Computed values

When Ta<sub>5</sub>Mo (space group C2/m) is calculated with r²SCAN, the average distance from the Ta site to its first coordination shell is 2.940 Å.